compound, theory, remark, n-type Schottky barrier height [eV], p-type Schottky barrier height [eV]
P63/mmc Cr2AlC(0001) on P63/mmc InSe(0001), r2SCAN+rVV10 with HSE06 band edges, this method failed a lab check: a barrier's change between two metals on one substrate, 0.770, 0.352